Within RPBE//r²SCAN+rVV10, the etch step (*Ge)2(*SiH)Ge• + SF4(g) → (*Ge)2(*SiH)GeF + SF3(g) (the dangling bond taking F from SF4) on Si0.5Ge0.5(100)-(2×1), with one H on each dimer atom (1.22 nm² cell) (remark: r2SCAN+rVV10 missed its lab check on barriers; one random arrangement of the alloy; semilocal DFT tends to lower or remove radicals' barriers) is found to have an activation barrier (from the adsorbed state) of 0.52 eV, a transition-state energy (relative to the separated reactants) of 0.57 eV, a reverse barrier (from the adsorbed products) of 0.87 eV and an overall barrier (largest rise from any state to a later one, desorption included) of 0.57 eV. Within rev-vdW-DF2//r²SCAN+rVV10, the reaction O-H* + O-Ta(NtBu)(NMe2)2* → (O)2Ta(NtBu)(NMe2)* + HNMe2 (later ligand exchange; following O-H* + Ta(NtBu)(NMe2)3 → O-Ta(NtBu)(NMe2)2* + HNMe2; the grafted Ta is bonded to one O of the surface) on a-SiO2 (4.1 OH/nm²) (simulation cell of area 1.45 nm²) (remark: not checked against measurements; one patch of a glass that a learned potential made) is found to have a reaction energy (to the separated products, at the best site found) of 0.27 eV. A C atom (in C6H18N3Ti; bonded to 3 H and N; one of 6 alike) of the adsorbed product of the step Ti(NMe2)4 → Ti(NMe2)3* + NMe2* on bare Ge(100), with buckled dimers (p(2×2)) (coverage 0.78 per nm²) was studied in r²SCAN ΔSCF on r²SCAN+rVV10 geometries (remark: not checked against measurements; the product may have lower forms), where its core-level C 1s binding-energy shift (relative to C bonded to 3 H and N in gaseous Ti(NMe2)4, a mean over 8 such atoms) equals -0.18 eV, its initial-state part of the C 1s shift (relative to C bonded to 3 H and N in gaseous Ti(NMe2)4, a mean over 8 such atoms) equals 1.55 eV and its final-state (screening) part of the C 1s shift (relative to C bonded to 3 H and N in gaseous Ti(NMe2)4, a mean over 8 such atoms) equals -1.73 eV. Within HSE06, the beryllium–sulfur complex (Be_Si–S_C) in 4H-SiC (most favourable atomic arrangement for each defect charge) (remark: not checked against measurements) is found to have a lowest principal value of the elastic dipole (positive if it expands the crystal) (charge +1, Fermi level at the valence band top) of 8.1 eV, a middle principal value of the elastic dipole (positive if it expands the crystal) (charge +1, Fermi level at the valence band top) of 9.7 eV and a highest principal value of the elastic dipole (positive if it expands the crystal) (charge +1, Fermi level at the valence band top) of 13.3 eV. Within r²SCAN on HSE06 geometries, the tungsten–zirconium complex (W_Hf–Zr_Hf) in m-HfO2 (charge 0, spin 1, about C1 symmetry, nucleus: O with 1 W at 2.13 Å and 3 Hf at 2.14 to 2.25 Å, 2.13 Å from the atom with the most spin) (remark: in a test radical the isotropic part was over 25% off the all-electron value) is found to have an isotropic ¹⁷O hyperfine coupling a of -3.51 MHz and an axial ¹⁷O hyperfine coupling b (A∥ = a + 2b) of -2.56 MHz. Within r2SCAN, Sc on Al's site next to a vacancy of Al in theta-Al2O3 (space group C2/m) (in the lowest form on its migration path) (remark: a rival form or path lies close; not checked against measurements) is found to have a lowest principal value of the elastic dipole (positive if it expands the crystal) (charge -3, Fermi level at the valence band top) of -9.1 eV, a middle principal value of the elastic dipole (positive if it expands the crystal) (charge -3, Fermi level at the valence band top) of 11.0 eV and a highest principal value of the elastic dipole (positive if it expands the crystal) (charge -3, Fermi level at the valence band top) of 18.8 eV. Interstitial silicon (Si_i) in cubic NbC (space group Fm-3m) was studied in r2SCAN (remark: not checked against measurements), where its solution energy (against bulk Si) equals 6.04 eV. Chromium replacing gallium (Cr_Ga) in cubic GaSb (most favourable atomic arrangement for each defect charge) was studied in HSE06 (remark: not checked against measurements), where its transition level above the valence band top at a hydrostatic volume change of -1.5% (0/-1) equals 0.199 eV, its transition level above the valence band top at a hydrostatic volume change of +1.5% (0/-1) equals 0.187 eV, its transition level above the valence band top at -2% biaxial strain in the (001) plane in the most favourable orientation (0/-1) equals 0.187 eV, its transition level above the valence band top at -1% strain under uniaxial stress along [110] in the most favourable orientation (0/-1) equals 0.135 eV and its transition level above the valence band top at +1% strain under uniaxial stress along [110] in the most favourable orientation (0/-1) equals 0.178 eV.